MgCo<sub>3</sub>Mn<sub>6</sub>O<sub>16</sub> in P3m1 / DFT-HSE06 (remark: not the ground state; doubtful: it includes the strain energy of another functional's geometry) / ΔH<sub>mix</sub> relative to Mg<sub>2</sub>Mn<sub>3</sub>O<sub>8</sub> (P63mc) and Co<sub>2</sub>Mn<sub>3</sub>O<sub>8</sub> (P63mc) -51.82 meV per atom